Simulation summary

At the rev-vdW-DF2 level, GaAl₄P₂As₃ (No. 119) (remark: doubtful) shows an electron effective mass m* of 0.34 m_e.
According to DFT-LDA, MgScIrSi (No. 216) has an electron effective mass m* of 0.33 m_e.
At the DFT (r2SCAN) level, Pb₂Cd₂S₃Te (No. 8) shows an electron effective mass m* of 0.27 m_e.
According to r²SCAN+SOC, Ag2CdSiSTe3 (Cm) has an electron effective mass m* of 0.12 m_e.